Formula	Case	Functional	Remark	Dopant solution energy per Ca atom, rock-salt CaO consumed and monoclinic HfO₂ released [eV per Ca]
freestanding (101)-oriented tetragonal Hf₀.₅Zr₀.₅O₂ (P42/nmc) thin film with a thickness of 6 cation layers	indexed on a 3.6 × 3.6 × 5.2 Å cell, Hf and Zr in alternate planes, bare, doped with 1 Ca for Hf and 1 O vacancy per 45 Å² cell, dopants in the middle layers	one-shot HSE06 on r2SCAN+rVV10 orbitals and geometries	not checked against measurements; the doped film is only metastable; includes a rearrangement of a face	-0.243